First-principles data

With TASK, we obtain for (N_O + H) near the a-SiO2/a-InGaZnO4 interface (model 2) (d_int = 1.5 Å (in a-InGaZnO4, from interface #1)) (remark: one site in one model; shallow levels aren't counted; the passivant doesn't stay bonded at the defect; a nearby site is lower; a lower state of another sort isn't counted; includes a wider rearrangement of the stack; a more oxidized form may be more stable; its depth differs with its charge) a stable defect charge at EF − EV = 0, with EV that of a-InGaZnO4 of 6 e.